A Zn atom (bonded to 5 O; 3.97 Å from the defect) at an O vacancy (charge +2; the missing O was bonded to 1 In, 1 Ga and 2 Zn; nearest metals Zn at 1.9 Å, Ga at 2.1 Å, Zn at 2.5 Å, In at 3.0 Å and Ga at 3.1 Å) in InGaZnO4 (amorphous) was studied in r2SCAN (remark: such values missed their lab check; a learned potential made the glass; the sign means little, as η is near 1), where its quadrupole coupling C_Q of ⁶⁷Zn equals -13.6 MHz and its field-gradient asymmetry η equals 0.99.
Within r2SCAN, a Zn atom (bonded to 4 O at 1.94 to 2.00 Å) in amorphous In-Ga-Zn oxide (In:Ga:Zn = 2:1:1) (defect-free, quenched sample 1) (remark: such values missed their lab check; a learned potential made the glass) is found to have a quadrupole coupling C_Q of ⁶⁷Zn of 17.2 MHz and a field-gradient asymmetry η of 0.70.